Compound  Space group  System  Functional  Result
BaMg2Cu2  I4/mmm  +0.75% uniaxial strain along [001]  SG4  density of states within about 0.2 eV of the Fermi level 0.575 states/eV per atom; energy relative to the unstrained cell 0.080 meV/atom; uniaxial stress, positive in tension 0.278 GPa
VPd  P4/mmm  -  WC  density of states within about 0.2 eV of the Fermi level 0.949 states/eV per atom; mean Fermi velocity 3.855 10⁵ m/s; Drude plasma energy (mean over directions) 5.542 eV; Drude plasma energy (in the basal plane) 5.557 eV; Drude plasma energy (along c) 5.511 eV; resistivity times mean free path, ρλ (mean over directions) 7.223 10⁻¹⁶ Ω m²
Au1 Cu1 Mg1 Y1  F-43m  -  HSE03  density of states within about 0.2 eV of the Fermi level 0.607 states/eV per atom; mean Fermi velocity 6.131 10⁵ m/s
Pt1 Rh1 W1  P4/nmm  constrained to the WPtCu lattice  HSE06  density of states within about 0.2 eV of the Fermi level 0.696 states/eV per atom